Simulation summary

Compound, Symmetry, Method, Result
orthorhombic ordered V3In0.25Al0.75, No. 47, r2SCAN, V 3d projected DOS at the Fermi level (states/eV per V atom) 0.96; In 5s projected DOS at the Fermi level (states/eV per In atom) 0.022; In 5p projected DOS at the Fermi level (states/eV per In atom) 0.30; Al 3p projected DOS at the Fermi level (states/eV per Al atom) 0.25
Sr2RhPt3Ge4, P-4m2, r2SCAN, enthalpy of formation -0.84 eV/atom
hexagonal BaRu2Ga9, No. 191, r2SCAN, real part of the dielectric constant at a wavelength of 633 nm 3.3; Im(ε) at 633 nm 29
tetragonal Ca2Ni3GaGe4, No. 115, r2SCAN, absorption cross section per unit volume of a small sphere in water from 400 to 700 nm 21 μm²/μm³; absorption cross section per unit volume of a small sphere in water from 700 to 1350 nm 7.3 μm²/μm³
hexagonal ThNi2H2, No. 191, r2SCAN, bulk modulus B 141 GPa
orthorhombic NiS2, No. 58, HSE06, calculated smallest direct gap 2.06 eV
Rb2AgCl7, C2/m, r²SCAN+rVV10, mean Rb Bader volume 27.9 Å3; mean Ag Bader volume 16.0 Å3; mean Cl Bader volume 29.9 Å3
hexagonal Dy3Mn3Ga2Si, No. 189, r2SCAN, highest spin magnetic moment μ_spin in any atom-centred sphere with 4f moments left out 3.88 μ_B